{"compound": "AlAsTe", "space_group": "P213", "method": "DFT (r2SCAN)", "density-of-states mass of conduction electrons [m₀]": 0.81, "effective density of states in the conduction band at 300 K [cm^-3]": 1.8e+19, "energy offset of the second conduction band from the first [eV]": 0.00, "effective mass of a hole (m*h) [m₀]": 0.34, "mdh* [m₀]": 2.0, "hole effective density of states (Nv) at 300 K [cm^-3]": 6.9e+19}
{"compound": "GaV2O6", "space_group": "Cm", "method": "r²SCAN+U", "hole effective density of states (Nv) at 300 K [cm^-3]": 6.6e+20, "energy separation to the next valence band of the same spin [eV]": 2.17, "absolute energy difference between the majority- and minority-spin VBMs [eV]": 1.99}
{"compound": "Ta6AlSn", "space_group": "Pm-3, no. 200", "method": "DFT (r2SCAN)", "optical dielectric constant (real part, 633 nm)": 4.3, "optical dielectric constant (imaginary part, 633 nm)": 27}
{"compound": "Ti3Te2", "space_group": "I4/mmm, no. 139", "method": "r²SCAN+rVV10", "Te-site Vzz [×10²¹ V/m²]": 0.95, "Te quadrupolar asymmetry parameter ηQ": 0.12}
{"compound": "SrHfZrIr2", "space_group": "I-4m2, no. 119", "method": "DFT (r2SCAN)", "spectral position of the reflectivity minimum [nm]": 390, "reflectivity at the dip [%]": 38}
{"compound": "AgInSnSe3", "space_group": "Cmcm", "method": "r²SCAN+rVV10", "computed min. direct gap [eV]": 0.91, "computed Eg^SOC [eV]": 0.76}
{"compound": "Ag3In3Ga8", "space_group": "Immm, no. 71", "method": "DFT (r2SCAN)", "color coordinate L*": 92, "CIELAB a*": 0.00, "CIE b*": 0.00, "CIELAB chroma C*": 0.00}
{"compound": "BaCaGe", "space_group": "Pnma, no. 62", "method": "DFT (r2SCAN)", "ΔE(VB1–VB2) [eV]": 0.05}